According to rVV10, MgSbO2F (P2_1/m, #11) (uniaxial [001] strain of +2%, laterally clamped) has a lowest optical phonon at the zone centre (negative if imaginary) of 84.19 cm⁻¹.
At the PET-OMat-S (machine-learned potential) level, IrMnSrP2 (I-4m2, #119) shows a bulk modulus of 81 GPa.
At the r²SCAN level, CsClF6 (R-3) (remark: doubtful) shows a hole mass (harmonic mean over directions) of 4.452 m_e.
According to HISS, V3Mg2O8 (P6_3mc, #186) has a largest spin moment on one atom of 0.850 μB.
At the LDA (VWN) level, Nb3Te2 (I4/mmm, #139) shows a calculated band gap of 0.00 eV.
According to r²SCAN, ordered CdSe0.6Te0.4 (Immm, #71) has a density of states within about 0.2 eV of the Fermi level of 0.167 states/eV per atom.
According to r²SCAN, Pt3Co (Pm-3m, #221) (under biaxial strain of -1.5% in the (001) plane) has a density of 18.70 g/cm³, a mean distance to the nearest neighbour of 2.696 Å, a shortest distance from Co to its first shell of neighbours of 2.696 Å, a longest distance from Co to its first shell of neighbours of 2.740 Å and a strain normal to the (001) plane of 1.689 %.
According to r²SCAN+rVV10, Fr5CuO2Po (P4/mmm) has a volume of 39.5 Å³/atom.
According to r²SCAN, W2P3 (P-6m2, #187) has a lowest optical phonon at the zone centre (negative if imaginary) of 114.1 cm⁻¹.
At the PBEsol level, ZrScP2 (I4_1/amd, #141) shows a bulk modulus of 127 GPa.
According to HSE06, AlRu3Ti2 (P4/mmm, #123) (under biaxial strain of +1.2% in the (001) plane) has a volume of 14.1 Å³/atom.
At the HISS+SOC level, Cs2SnCl2I2 (I4/mmm) shows a volume of 43.1 Å³/atom.